First-principles data

| crystal | functional | remark | result |
|---|---|---|---|
| Bi monomer on monolayer MoSe2 | transition-state theory on r²SCAN+rVV10 | this method missed its lab check on barriers; only a scale, as the barrier is under 3 kT | single-path hopping rate in the most favorable direction at 25 °C 1.9e+11 s⁻¹; single-path hopping rate in the most favorable direction at 100 °C 2.3e+11 s⁻¹; single-path hopping rate in the most favorable direction at 250 °C 2.8e+11 s⁻¹; single-path hopping rate in the most favorable direction at 400 °C 3.2e+11 s⁻¹ |
| a single N adatom on Zr(0001) | transition-state theory on r²SCAN+rVV10 with PBEsol's prefactor | this method missed its lab check on barriers; the adatom is metastable, as it's lower once it enters or rearranges the surface; the slab's magnetism may be an artefact | single-path hopping rate in the most favorable direction at 25 °C 0.018 s⁻¹; single-path hopping rate in the most favorable direction at 100 °C 18 s⁻¹; single-path hopping rate in the most favorable direction at 250 °C 46000 s⁻¹; single-path hopping rate in the most favorable direction at 400 °C 3.6e+06 s⁻¹ |
| one W adatom on the Cu(100) surface biaxially compressed by 3% | transition-state theory on RPBE with r²SCAN+rVV10's prefactor | not checked against measurements; the adatom is metastable, as it's lower once it enters or rearranges the surface; functionals disagree on its spin | single-path hopping rate in the most favorable direction at 25 °C 120 s⁻¹; single-path hopping rate in the most favorable direction at 100 °C 14000 s⁻¹; single-path hopping rate in the most favorable direction at 250 °C 3.2e+06 s⁻¹; single-path hopping rate in the most favorable direction at 400 °C 6.5e+07 s⁻¹ |
| a single Bi adatom on Ta(110) | transition-state theory on r²SCAN+rVV10 | this method missed its lab check on barriers | single-path hopping rate in the most favorable direction at 25 °C 720000 s⁻¹; single-path hopping rate in the most favorable direction at 100 °C 1.3e+07 s⁻¹; single-path hopping rate in the most favorable direction at 250 °C 3.5e+08 s⁻¹; single-path hopping rate in the most favorable direction at 400 °C 2.1e+09 s⁻¹ |
| single Al adatom on F-terminated Si(111) (one F per surface Si atom) | transition-state theory on r²SCAN+rVV10 | this method missed its lab check on barriers; may depend on the cell and k-mesh; an idealized termination; only a scale, as the barrier is under 3 kT | single-path hopping rate in the most favorable direction at 25 °C 5.6e+11 s⁻¹; single-path hopping rate in the most favorable direction at 100 °C 7.1e+11 s⁻¹; single-path hopping rate in the most favorable direction at 250 °C 9.5e+11 s⁻¹; single-path hopping rate in the most favorable direction at 400 °C 1.1e+12 s⁻¹ |
| a single Sn adatom on diamond(111), with one H on each top C atom | transition-state theory on HSE06//r²SCAN+rVV10 | the same calculation in r2SCAN+rVV10 missed its lab check on barriers; the prefactor is assumed, and may be tenfold off; only a scale, as the barrier is under 3 kT | single-path hopping rate in the most favorable direction at 25 °C 2.4e+12 s⁻¹; single-path hopping rate in the most favorable direction at 100 °C 3.7e+12 s⁻¹; single-path hopping rate in the most favorable direction at 250 °C 6.4e+12 s⁻¹; single-path hopping rate in the most favorable direction at 400 °C 9.3e+12 s⁻¹ |
| individual F atom on the (0001) surface of Re | transition-state theory on RPBE with r²SCAN+rVV10's prefactor | the same calculation in r2SCAN+rVV10 missed its lab check on barriers; only a scale, as the barrier is under 3 kT | single-path hopping rate in the most favorable direction at 400 °C 9e+11 s⁻¹ |
| a single Ti adatom on monolayer h-BN | transition-state theory on PBEsol with r²SCAN+rVV10's prefactor | the same calculation in r2SCAN+rVV10 missed its lab check on barriers | single-path hopping rate in the most favorable direction at 25 °C 9.9e+07 s⁻¹; single-path hopping rate in the most favorable direction at 100 °C 8.8e+08 s⁻¹; single-path hopping rate in the most favorable direction at 250 °C 1.1e+10 s⁻¹; single-path hopping rate in the most favorable direction at 400 °C 4.2e+10 s⁻¹ |
| single adatom of W on Ru(0001) with one quarter of its top-layer sites taken by Ti | transition-state theory on r²SCAN+rVV10 | not checked against measurements; the added element's arrangement is assumed | single-path hopping rate in the most favorable direction at 25 °C 5.6e-19 s⁻¹; single-path hopping rate in the most favorable direction at 100 °C 8.5e-13 s⁻¹; single-path hopping rate in the most favorable direction at 250 °C 9.4e-06 s⁻¹; single-path hopping rate in the most favorable direction at 400 °C 0.076 s⁻¹ |
| individual W ad-atom on W(110) whose topmost layer has one in four atoms replaced by Ir | transition-state theory on RPBE with r²SCAN+rVV10's prefactor | not checked against measurements; the added element's arrangement is assumed | single-path hopping rate in the most favorable direction at 25 °C 6.8e-13 s⁻¹; single-path hopping rate in the most favorable direction at 100 °C 6e-08 s⁻¹; single-path hopping rate in the most favorable direction at 250 °C 0.026 s⁻¹; single-path hopping rate in the most favorable direction at 400 °C 34 s⁻¹ |
| a single Au adatom on monolayer WS2 under 3% of biaxial tension | transition-state theory on HSE06//r²SCAN+rVV10 | the same calculation in r2SCAN+rVV10 missed its lab check on barriers; the prefactor is assumed, and may be tenfold off | single-path hopping rate in the most favorable direction at 25 °C 1.8e+11 s⁻¹ |
| single Cl adatom on the bare wurtzite ZnO(10-10) surface | transition-state theory on HSE06//r²SCAN+rVV10 with r²SCAN+rVV10's prefactor | the same calculation in r2SCAN+rVV10 missed its lab check on barriers; the program warned about an electronic state | single-path hopping rate in the most favorable direction at 25 °C 2.3e+08 s⁻¹; single-path hopping rate in the most favorable direction at 100 °C 1.7e+09 s⁻¹; single-path hopping rate in the most favorable direction at 250 °C 1.7e+10 s⁻¹; single-path hopping rate in the most favorable direction at 400 °C 6.1e+10 s⁻¹ |
| one Ta adatom on the Pt(111) surface biaxially compressed by 3% | transition-state theory on PBEsol with r²SCAN+rVV10's prefactor | not checked against measurements | single-path hopping rate in the most favorable direction at 25 °C 9.8e+10 s⁻¹ |
| a single O adatom on bare β-Mo2N(001) | transition-state theory on rev-vdW-DF2 | the same calculation in r2SCAN+rVV10 missed its lab check on barriers | single-path hopping rate in the most favorable direction at 25 °C 1.6e+06 s⁻¹; single-path hopping rate in the most favorable direction at 100 °C 3.5e+07 s⁻¹; single-path hopping rate in the most favorable direction at 250 °C 1.2e+09 s⁻¹; single-path hopping rate in the most favorable direction at 400 °C 8.2e+09 s⁻¹ |
| a single Re adatom on Mo(110) | transition-state theory on PBEsol with r²SCAN+rVV10's prefactor | the same calculation in r2SCAN+rVV10 missed its lab check on barriers | single-path hopping rate in the most favorable direction at 25 °C 0.035 s⁻¹; single-path hopping rate in the most favorable direction at 100 °C 19 s⁻¹; single-path hopping rate in the most favorable direction at 250 °C 25000 s⁻¹; single-path hopping rate in the most favorable direction at 400 °C 1.3e+06 s⁻¹ |
| a single Nb adatom on bare NiSi(010), in the setting Pnma, whose b is the shortest axis | transition-state theory on RPBE with r²SCAN+rVV10's prefactor | the same calculation in r2SCAN+rVV10 missed its lab check on barriers; the thin slab distorts; the surface is metastable, as it has a lower form | single-path hopping rate in the most favorable direction at 25 °C 8.1e-21 s⁻¹; single-path hopping rate in the most favorable direction at 100 °C 3.4e-14 s⁻¹; single-path hopping rate in the most favorable direction at 250 °C 1.2e-06 s⁻¹; single-path hopping rate in the most favorable direction at 400 °C 0.018 s⁻¹ |
| single P atom adsorbed on clean TiN(111) with Ti as the outermost layer | transition-state theory on r²SCAN+rVV10 with rev-vdW-DF2's prefactor | this method missed its lab check on barriers; the program warned about an electronic state; the slab's magnetism may be an artefact | single-path hopping rate in the most favorable direction at 25 °C 3.7e+08 s⁻¹; single-path hopping rate in the most favorable direction at 100 °C 2.7e+09 s⁻¹; single-path hopping rate in the most favorable direction at 250 °C 2.6e+10 s⁻¹; single-path hopping rate in the most favorable direction at 400 °C 9.1e+10 s⁻¹ |
| one W adatom on monolayer WSe2 stretched biaxially by 1.5% | transition-state theory on HSE06//r²SCAN+rVV10 with r²SCAN+rVV10's prefactor | the same calculation in r2SCAN+rVV10 missed its lab check on barriers; the adatom is metastable, as it's lower once it enters or rearranges the surface | single-path hopping rate in the most favorable direction at 25 °C 4.7e+09 s⁻¹; single-path hopping rate in the most favorable direction at 100 °C 1.9e+10 s⁻¹; single-path hopping rate in the most favorable direction at 250 °C 9.4e+10 s⁻¹; single-path hopping rate in the most favorable direction at 400 °C 2.3e+11 s⁻¹ |
| Ag (isolated adatom) on ZrO2 (monoclinic, bare (-111) face) | transition-state theory on PBEsol with r²SCAN+rVV10's prefactor | the same calculation in r2SCAN+rVV10 missed its lab check on barriers | single-path hopping rate in the most favorable direction at 25 °C 9.4e+07 s⁻¹; single-path hopping rate in the most favorable direction at 100 °C 7.7e+08 s⁻¹; single-path hopping rate in the most favorable direction at 250 °C 8.4e+09 s⁻¹; single-path hopping rate in the most favorable direction at 400 °C 3.2e+10 s⁻¹ |
| individual Pt atom on the (100) surface of Nb | transition-state theory on r²SCAN+rVV10 | this method missed its lab check on barriers | single-path hopping rate in the most favorable direction at 25 °C 2.3e-11 s⁻¹; single-path hopping rate in the most favorable direction at 100 °C 9.2e-07 s⁻¹; single-path hopping rate in the most favorable direction at 250 °C 0.17 s⁻¹; single-path hopping rate in the most favorable direction at 400 °C 140 s⁻¹ |
| individual In atom on the (0001) surface of Os | transition-state theory on RPBE with r²SCAN+rVV10's prefactor | the same calculation in r2SCAN+rVV10 missed its lab check on barriers; only a scale, as the barrier is under 3 kT | single-path hopping rate in the most favorable direction at 25 °C 2e+11 s⁻¹; single-path hopping rate in the most favorable direction at 100 °C 2.9e+11 s⁻¹; single-path hopping rate in the most favorable direction at 250 °C 4.6e+11 s⁻¹; single-path hopping rate in the most favorable direction at 400 °C 5.8e+11 s⁻¹ |
| a single Na adatom on bare tetragonal W2N(001), of the β-Mo2N type | transition-state theory on RPBE with rev-vdW-DF2's prefactor | the same calculation in r2SCAN+rVV10 missed its lab check on barriers; the surface is metastable, as it has a lower form; only a scale, as the barrier is under 3 kT | single-path hopping rate in the most favorable direction at 250 °C 1.2e+11 s⁻¹; single-path hopping rate in the most favorable direction at 400 °C 2.3e+11 s⁻¹ |
| individual N atom on the (100) surface of Au | transition-state theory on RPBE with r²SCAN+rVV10's prefactor | the same calculation in r2SCAN+rVV10 missed its lab check on barriers | single-path hopping rate in the most favorable direction at 25 °C 2.4e+08 s⁻¹; single-path hopping rate in the most favorable direction at 100 °C 1.9e+09 s⁻¹; single-path hopping rate in the most favorable direction at 250 °C 2.2e+10 s⁻¹; single-path hopping rate in the most favorable direction at 400 °C 8.2e+10 s⁻¹ |
| a single Al adatom on Al(111) with Au in a quarter of its top layer | transition-state theory on r²SCAN+rVV10 | not checked against measurements; the added element's arrangement is assumed | single-path hopping rate in the most favorable direction at 25 °C 8.8e+08 s⁻¹; single-path hopping rate in the most favorable direction at 100 °C 5e+09 s⁻¹; single-path hopping rate in the most favorable direction at 250 °C 3.6e+10 s⁻¹; single-path hopping rate in the most favorable direction at 400 °C 1.1e+11 s⁻¹ |
| single Pd adatom on the bare anatase TiO2(101) surface | transition-state theory on PBEsol with r²SCAN+rVV10's prefactor | the same calculation in r2SCAN+rVV10 missed its lab check on barriers | single-path hopping rate in the most favorable direction at 25 °C 770 s⁻¹; single-path hopping rate in the most favorable direction at 100 °C 79000 s⁻¹; single-path hopping rate in the most favorable direction at 250 °C 1.6e+07 s⁻¹; single-path hopping rate in the most favorable direction at 400 °C 2.9e+08 s⁻¹ |
| lone Mn ad-atom directly on MgO(100), with no layer in between | transition-state theory on PBEsol with r²SCAN+rVV10's prefactor | the same calculation in r2SCAN+rVV10 missed its lab check on barriers | single-path hopping rate in the most favorable direction at 25 °C 4300 s⁻¹; single-path hopping rate in the most favorable direction at 100 °C 250000 s⁻¹; single-path hopping rate in the most favorable direction at 250 °C 2.5e+07 s⁻¹; single-path hopping rate in the most favorable direction at 400 °C 3.2e+08 s⁻¹ |
| lone Os adatom on otherwise adsorbate-free α-Al2O3(0001) | transition-state theory on rev-vdW-DF2 with r²SCAN+rVV10's prefactor | the same calculation in r2SCAN+rVV10 missed its lab check on barriers | single-path hopping rate in the most favorable direction at 25 °C 150000 s⁻¹; single-path hopping rate in the most favorable direction at 100 °C 4.4e+06 s⁻¹; single-path hopping rate in the most favorable direction at 250 °C 2.1e+08 s⁻¹; single-path hopping rate in the most favorable direction at 400 °C 1.7e+09 s⁻¹ |
| a single Pt adatom on Ir(110) | transition-state theory on RPBE with PBEsol's prefactor | the same calculation in r2SCAN+rVV10 missed its lab check on barriers | single-path hopping rate in the most favorable direction at 25 °C 0.18 s⁻¹; single-path hopping rate in the most favorable direction at 100 °C 73 s⁻¹; single-path hopping rate in the most favorable direction at 250 °C 66000 s⁻¹; single-path hopping rate in the most favorable direction at 400 °C 2.9e+06 s⁻¹ |
| a single Ta adatom on Fe(100) | transition-state theory on RPBE | the same calculation in r2SCAN+rVV10 missed its lab check on barriers | single-path hopping rate in the most favorable direction at 25 °C 5100 s⁻¹; single-path hopping rate in the most favorable direction at 100 °C 260000 s⁻¹; single-path hopping rate in the most favorable direction at 250 °C 2.2e+07 s⁻¹; single-path hopping rate in the most favorable direction at 400 °C 2.6e+08 s⁻¹ |
| isolated Si adatom on a 1T-SnS2 monolayer | transition-state theory on PBEsol with r²SCAN+rVV10's prefactor | the same calculation in r2SCAN+rVV10 missed its lab check on barriers | single-path hopping rate in the most favorable direction at 25 °C 420000 s⁻¹; single-path hopping rate in the most favorable direction at 100 °C 1.1e+07 s⁻¹; single-path hopping rate in the most favorable direction at 250 °C 4.9e+08 s⁻¹; single-path hopping rate in the most favorable direction at 400 °C 4e+09 s⁻¹ |
| isolated Al adatom on a 1T-PtSe2 monolayer | transition-state theory on rev-vdW-DF2 with r²SCAN+rVV10's prefactor | the same calculation in r2SCAN+rVV10 missed its lab check on barriers | single-path hopping rate in the most favorable direction at 25 °C 5.7e+07 s⁻¹; single-path hopping rate in the most favorable direction at 100 °C 5.7e+08 s⁻¹; single-path hopping rate in the most favorable direction at 250 °C 8e+09 s⁻¹; single-path hopping rate in the most favorable direction at 400 °C 3.5e+10 s⁻¹ |
| individual Cl atom on the (100) surface of Pd | transition-state theory on RPBE with PBEsol's prefactor | the same calculation in r2SCAN+rVV10 missed its lab check on barriers; the slab's magnetism may be an artefact; only a scale, as the barrier is under 3 kT | single-path hopping rate in the most favorable direction at 25 °C 1.7e+11 s⁻¹; single-path hopping rate in the most favorable direction at 100 °C 2.8e+11 s⁻¹; single-path hopping rate in the most favorable direction at 250 °C 4.9e+11 s⁻¹; single-path hopping rate in the most favorable direction at 400 °C 6.8e+11 s⁻¹ |